Simulation summary

At the r2SCAN+rVV10 level, a Cl atom (bonded to 3 Ru of the surface) of reacted ClF3 (split into Cl (on Ru) and 3 × F (on Ru)) on Ru(0001) surface with a 1/4 ML p(2×2) oxygen adlayer in hcp hollow sites (adsorbed at a surface density of 0.99 × 10¹⁴ per cm²) (remark: other products may be lower) shows a Cl–Ru bond length to the surface of 2.44 angstrom and a z coordinate relative to the highest non-hydrogen atom of the slab without adsorbate of 0.8 angstrom.